{"formula": "glassy InGaZnO4", "case": "In atom (bonded to 6 O; 3.94 Å from the defect) at interstitial H (charge -1; as H on metal; nearest metals Ga at 1.6 Å, Zn at 1.8 Å, Zn at 2.9 Å, Ga at 3.1 Å and Zn at 3.5 Å)", "xc": "DFT (r2SCAN)", "remark": "not checked against measurements; a learned potential made the glass; usually not the lowest form at this charge; includes a lasting rearrangement of the glass; without the cell's charged background, about 0.2 eV higher per unit of positive charge; with the core hole its sign may differ", "In 1s binding energy shift without final-state effects, relative to the In average in the defect-free film [eV]": -0.02, "initial-state chemical shift of the In 1s XPS binding energy from the same atom's defect-free value [eV]": 0.00}